1. hydroxylated α-cristobalite SiO<sub>2</sub>(101) surface with a single-silanol density of 4.9 OH/nm², etch step (*O)2(*S)SiF + HF(g) + NH3(g) → (*O)(*S)SiF2 + *OH + NH3(g) (HF breaking the Si-O back bond, with NH3 as the proton's relay; S in place of one of the site's O neighbours), 1.63 nm² cell: rev-vdW-DF2//r2SCAN+rVV10 (remark: not checked against measurements; a better way to the gas may need less; the product is barely a minimum) energy of the desorbed gaseous product relative to its adsorbed state 0.50 eV
2. beta-Si3N4 (space group P63/m), interstitial Ir, charge +2, spin 1/2, about Ci symmetry, nucleus: Ir with 6 N at 2.26 to 2.54 Å, part of the defect and with the most spin: DD-PBE0 on HSE06 geometries integrated spin magnetization in the atom's Voronoi volume 0.741 electrons
3. gaseous InBr3(CO), name: tribromo(carbonyl)indium: binary-encounter-Bethe (BEB) theory on G0W0 levels//ωB97X-D3(BJ) (remark: not checked against measurements) Maxwellian-averaged ionization rate coefficient at an electron temperature of 2 eV 5.7e-16 m³/s, Maxwellian-averaged ionization rate coefficient at an electron temperature of 3 eV 4.8e-15 m³/s, Maxwellian-averaged ionization rate coefficient at an electron temperature of 5 eV 3e-14 m³/s, Maxwellian-averaged ionization rate coefficient at an electron temperature of 10 eV 1.5e-13 m³/s
4. non-crystalline Ga-Zn oxide of metal composition Ga:Zn = 5:1, O atom (bonded to 2 Ga and 1 Zn; 2.80 Å from the defect) at interstitial H (charge +1; as a hydroxyl; nearest metals Ga at 2.4 Å, Ga at 2.4 Å, Ga at 2.8 Å, Ga at 3.0 Å and Ga at 3.1 Å): HSE06 on r2SCAN geometries (remark: such values missed their lab check; a learned potential made the glass) ¹⁷O quadrupole coupling C_Q (eQV_zz/h) 6.29 MHz
5. ordered Hf<sub>0.5</sub>Zr<sub>0.5</sub>O<sub>2</sub> (space group Pc), F<sub>O</sub>-Al<sub>Zr</sub> associate, polar orthorhombic phase, Hf and Zr in alternate (001) planes, charge +1, spin 1/2, on the O site with 2 Hf and 1 Zr at a mean 2.11 Å, about C1 symmetry, nucleus: Al with 5 O at 1.87 to 1.97 Å, part of the defect, 1.89 Å from the atom with the most spin: r2SCAN on HSE06 geometries (remark: a lower, rearranged state exists) ²⁷Al quadrupolar coupling constant 10.3 MHz, integrated spin magnetization in the atom's Voronoi volume -0.011 electrons
6. clean GaSb(110) surface, etch step *Ga + *SbH2 + HBr(g) → *Ga-Br + SbH3(g) (HBr turning SbH2 into SbH3; once the site has reacted with 2 HBr), 1.58 nm² cell: rev-vdW-DF2//r2SCAN+rVV10 (remark: not checked against measurements; a better way to the gas may need less) energy required to desorb the volatile reaction product 0.63 eV
7. the reaction SiHCl3* → SiCl3* + H* on Si-terminated NiSi2(111) precovered with 15.6 Ni per nm², 1.15 nm² cell: harmonic transition-state theory on r2SCAN+rVV10//rev-vdW-DF2 (remark: the same calculation in rev-vdW-DF2 missed its lab check on clean surfaces' barriers; only an estimate, as no saddle converged; may be too fast, as any rise to the separated fragments isn't counted; a reactant or product has no intact minimum) base-10 logarithm of the per-site reverse rate constant in s⁻¹ at 300 °C and unit coverages 12.6
8. amorphous In-Ga oxide (In:Ga = 1:1), Ga atom (bonded to 4 O; 3.70 Å from the defect) at interstitial H (charge -1; as a hydroxyl; nearest metals Ga at 2.4 Å, In at 2.5 Å, In at 2.6 Å, Ga at 3.1 Å and In at 3.2 Å): r2SCAN meta-GGA (remark: such values missed their lab check; a learned potential made the glass; metals trap two of the electrons, and in HSE06 such forms are almost never as stable as charge +1; includes a lasting rearrangement of the glass) C_Q(⁷¹Ga) 16.4 MHz, electric field gradient asymmetry parameter 0.83
9. bare copper (111) substrate, band of the skeletal bend at C bonded to Mo and O (mixed with the skeletal bend at Mo bonded to five C and four Cu; the 2nd highest in wavenumber of 3 such; 4 modes per cell) at the reacting site after the step Mo(CO)6 → Mo(CO)5* + CO*, 0.9 nm² cell: r2SCAN+rVV10 (remark: such values missed their lab check in r2SCAN+rVV10; the product may have lower forms) harmonic wavenumber of the lowest mode in the band 475 cm-1, position of the band's highest-lying mode in the harmonic approximation 503 cm-1
10. BaTiO<sub>3</sub> perovskite, 2 K_Ba + 1 V_O per 8 f.u., lowest arrangement found, stress-free, space group Cm, pseudocubic axes a ≤ b ≤ c, single domain at 0 K and fixed strain: DFT-LDA (remark: the same calculation in r2SCAN+rVV10 missed its lab check; the cell is polar, so this may be a frozen ferroelectric's response) average static permittivity ⟨ε<sub>s</sub>⟩ 64.7, ε<sub>a</sub>(0) 78.9, zero-frequency dielectric constant for E ∥ b 78.9, zero-frequency relative permittivity for E ∥ c 36.3
11. nickel cluster (n = 4) on a monolayer MoTe<sub>2</sub> support, lowest form found, unreacted with the surface: GGA-PBEsol (remark: the same calculation in r2SCAN+rVV10 missed its lab check; an atom lies within the surface; includes the cost of raising sunken adatoms to the surface; rests on an intact structure that is metastable against reacting with the surface; the flat form isn't level) cluster binding energy per atom vs. separated adatoms on the surface (positive = bound) -0.18 eV
12. hydroxylated monoclinic HfO2(001), with 7.6 bridging OH per nm², F atom (bonded to Mo, and to Hf of the surface) of intact adsorbed MoF6, coverage 0.95 per nm²: r2SCAN+rVV10 (remark: at best metastable, as a reacted form is lower) fluorine–molybdenum bond length 2.11 Å, distance from adsorbate F to the bonded surface Hf atom 2.16 Å, height above the topmost non-hydrogen atom of the adsorbate-free surface 0.9 Å
13. molybdenum (Mo) (space group Im-3m), chlorine atoms randomly occupying molybdenum lattice sites, 6.0 per 100 lattice sites: GGA-PBEsol g(E<sub>F</sub>), electronic density of states per atom at the Fermi level 0.62 states/(eV atom)
14. non-crystalline In-Ga oxide of metal composition In:Ga = 2:1, H atom (of a hydroxyl; nearest O at 0.977 and 1.99 Å; its O has In at 2.13 Å (which has 5 O), In at 2.14 Å (6 O)) at interstitial H (charge +1; as a hydroxyl; nearest metals In at 2.6 Å, In at 2.8 Å, In at 2.8 Å, Ga at 3.3 Å and In at 3.6 Å): HSE06 on r2SCAN geometries (remark: such values missed their lab check, which had only other elements; a learned potential made the glass) ²H QCC (C_Q) 0.260 MHz, electric field gradient asymmetry parameter 0.07
15. non-crystalline Ga-Zn oxide of metal composition Ga:Zn = 1:1, O atom (bonded to 2 Ga and 2 Zn; 2.72 Å from the defect) at an O vacancy holding two H (charge 0; as two H on metals; the missing O was bonded to 2 Ga and 1 Zn; nearest metals Ga at 1.7 Å, Ga at 2.0 Å, Zn at 2.4 Å, Zn at 3.0 Å and Zn at 3.3 Å): HSE06 on r2SCAN geometries (remark: such values missed their lab check; a learned potential made the glass) ¹⁷O quadrupole coupling C_Q (eQV_zz/h) 4.38 MHz
16. w-aluminum nitride, Hf<sub>Al</sub>-Hf<sub>Al</sub> associate, charge +1, spin 1/2, about Cs symmetry, nucleus: Al with 4 N at 1.86 to 1.90 Å, 3.15 Å from the atom with the most spin, mean of 2 alike: HSE06 hybrid DFT ²⁷Al quadrupolar coupling constant -3.65 MHz, asymmetry parameter η 0.17, integrated spin magnetization in the atom's Voronoi volume 0.005 electrons, site-projected net spin of s character (PAW sphere) 0.002 electrons, spin-up minus spin-down p occupation in the atom's PAW sphere 0.002 electrons, d contribution to the site's PAW-sphere spin magnetisation 0.001 electrons
17. cobalt disilicide (CoSi<sub>2</sub>) (space group Fm-3m), rhodium atoms randomly occupying cobalt lattice sites, 2.9 per 100 lattice sites, or 9% of the Co sites: r2SCAN on PBEsol geometries g(E<sub>F</sub>), electronic density of states per atom at the Fermi level 0.30 states/(eV atom)
18. non-crystalline Ga-Zn oxide of metal composition Ga:Zn = 1:2, Ga atom (bonded to 4 O; 3.02 Å from the defect) at an O vacancy (charge +2; the missing O was bonded to 1 Ga and 2 Zn; nearest metals Ga at 1.9 Å, Zn at 2.6 Å, Zn at 3.0 Å, Ga at 3.0 Å and Zn at 3.6 Å): r2SCAN meta-GGA (remark: such values missed their lab check; a learned potential made the glass) C_Q(⁷¹Ga) 18.4 MHz, electric field gradient asymmetry parameter 0.70
19. InAl3As4 (space group P-43m), interstitial Ar, an ordered alloy: DD-RSH-CAM (remark: the carriers may be the host's own; a lower state may be missing; this method missed its lab check) (2+/0) defect level above the top of the valence band 0.33 eV, (2+/0) defect level below the bottom of the conduction band 1.92 eV
20. adsorbed CH<sub>3</sub>CH<sub>2</sub>CH on Si/Ti-terminated Ti<sub>5</sub>Si<sub>3</sub>(0001): rev-vdW-DF2 (remark: the program warned about an electronic state) shortest C–Ti bond length between adsorbate and surface 2.08 Å, shortest H–Ti bond length between adsorbate and surface 1.97 Å, longest C-H bond length in the adsorbate 1.14 Å, maximum C-C bond length within the adsorbate 1.53 Å
21. gas-phase oxidative-addition TS for Rh(CH<sub>2</sub>CHCH<sub>2</sub>)(CO)<sub>2</sub> + SiH<sub>4</sub> → RhH(CH<sub>2</sub>CHCH<sub>2</sub>)(SiH<sub>3</sub>)(CO)<sub>2</sub>, singlet path: ωB97X-D3(BJ) r(Si–H) for the bond being broken 1.64 Å, Mayer bond order (MBO) of the Si–H bond being broken 0.59, interatomic distance R(Rh-Si) of the incipient bond 2.52 Å, forming-bond Rh-Si Mayer BO 0.49, interatomic distance R(Rh-H) of the incipient bond 1.73 Å, forming-bond Rh-H Mayer BO 0.38
22. wurtzite gallium(III) nitride (space group P6<sub>3</sub>mc), Mn<sub>Ga</sub>-Cd<sub>Ga</sub> associate, charge -1, spin 2, about Cs symmetry, nucleus: Mn with 4 N at 1.87 to 2.01 Å, part of the defect and with the most spin: HSE06 hybrid DFT (remark: transition-metal guests' couplings missed their lab check; the orbital term is left out, and may be large) ⁵⁵Mn principal hyperfine coupling constant of smallest magnitude -67.3 MHz, ⁵⁵Mn A-tensor principal component (middle by magnitude) -95.0 MHz, ⁵⁵Mn hyperfine matrix eigenvalue with the largest absolute value -141 MHz, core-polarization (CP) term of the ⁵⁵Mn isotropic HFCC -235 MHz
23. Zr on W's site in amorphous Ru46W28N26, mean over sites: RPBE on r2SCAN geometries (remark: not checked against measurements; a learned potential made the glass; only 2 sites gave a value; sites were chosen for an easy hop of the host's atom) defect-pair binding energy with a neighbouring V_W (positive: attractive, negative: repulsive) -0.12 eV, E<sub>m</sub> (hop into adjacent W vacancy) 0.71 eV, activation energy of the vacancy hop relative to that of W itself (difference in barriers minus vacancy binding) -0.48 eV
24. Sn/Pt(100), single adatom at a close-packed step: transition-state theory on PBEsol with r2SCAN+rVV10's prefactor (remark: the same calculation in r2SCAN+rVV10 missed its lab check on barriers) Γ<sub>hop</sub> per path on the terrace at 25 °C 0.018 s⁻¹, Γ<sub>hop</sub> per path on the terrace at 100 °C 13 s⁻¹, Γ<sub>hop</sub> per path on the terrace at 250 °C 22000 s⁻¹, Γ<sub>hop</sub> per path on the terrace at 400 °C 1.4e+06 s⁻¹